Task: estimate the PBE0 result for BiCs$_4$F$_{12}$Pb$_2$Tl [R$\bar{3}$].
Answer: formation energy from the elements -2.5 eV/atom

Task: estimate the r2SCAN+D4 result for dehydroxylated pyrophyllite (Al2Si4O11) [P-1].
Answer: formation energy from the elements -3.1 eV/atom

Task: estimate the r2SCAN result for AsFe [P4/nmm].
Answer: formation energy from the elements 0.1 eV/atom
As measured, AsFe (westerveldite, Pnma) has a formation enthalpy of -43.51 kJ/mol, or -0.2255 eV/atom (298.15 K).

Q: What does r2SCAN give for Ag$_{23}$O$_{32}$Sb$_7$SnTc [C2]?
A: The formation energy from the elements is -0.8 eV/atom.

Q: What does r2SCAN give for OZn [Immm]?
A: The formation energy from the elements is -1.5 eV/atom.
Measurements on OZn (P63mc) find a formation enthalpy of -350.46 kJ/mol (single crystal, 298.15 K, calorimetry).

Q: What does r2SCAN give for MoB2O6 [Pmn21]?
A: The formation energy from the elements is -2.3 eV/atom.

Task: estimate the r2SCAN+rVV10 result for BiRhSe [P2$_1$3].
Answer: formation energy from the elements -0.5 eV/atom

Q: What does r2SCAN give for Al$_4$CuPt [P4/mmm]?
A: The formation energy from the elements is -0.6 eV/atom.

Task: estimate the r2SCAN result for B$_2$Co$_2$Pr [I4/mmm].
Answer: formation energy from the elements -0.4 eV/atom

Q: What does r2SCAN give for S$_8$Zr$_{21}$ [I4/m]?
A: The formation energy from the elements is -1.0 eV/atom.

Task: estimate the r2SCAN result for YCoC [P42/mmc].
Answer: formation energy from the elements -0.4 eV/atom

Task: estimate the r2SCAN result for antiferroelectric orthorhombic NaNbO$_3$ [Pbcm].
Answer: formation energy from the elements -2.7 eV/atom
In experiments on it, the formation enthalpy is -1315.9 kJ/mol (298 K).

Task: estimate the r2SCAN result for LaPPt [P$\bar{6}$m2].
Answer: formation energy from the elements -1.5 eV/atom

Q: What does r2SCAN give for Ni$_2$SnTe$_3$ [P2$_1$]?
A: The formation energy from the elements is -0.2 eV/atom.

Q: What does r2SCAN+rVV10 give for Ge40Sb7 [P31m]?
A: The formation energy from the elements is 0.1 eV/atom.

Q: What does PBEsol give for BaPd [P6$_3$/mmc]?
A: The formation energy from the elements is -0.5 eV/atom.

Task: estimate the r2SCAN+rVV10 result for Ag$_2$HgS$_4$Sn [I$\bar{4}$].
Answer: formation energy from the elements -0.3 eV/atom

Q: What does r2SCANh give for CaO$_4$Y$_2$ [Fd$\bar{3}$m]?
A: The formation energy from the elements is -3.6 eV/atom.

Q: What does r2SCAN+rVV10 give for PbGeTeO6 [P312]?
A: The formation energy from the elements is -1.5 eV/atom.

Q: What does r2SCAN+rVV10 give for Ba$_3$CsSi$_4$ [Pmmn]?
A: The formation energy from the elements is -0.4 eV/atom.

Task: estimate the r2SCAN result for BIrNa$_2$ [Immm].
Answer: formation energy from the elements 0.3 eV/atom

Task: estimate the r2SCAN result for RuSnTi$_2$ [F$\bar{4}$3m].
Answer: formation energy from the elements -0.5 eV/atom

Q: What does PBEsol give for ScHf4Te4 [I4/m]?
A: The formation energy from the elements is -0.7 eV/atom.

Q: What does r2SCAN+U give for FeTi4Sn3O16 [C2/m]?
A: The formation energy from the elements is -2.5 eV/atom.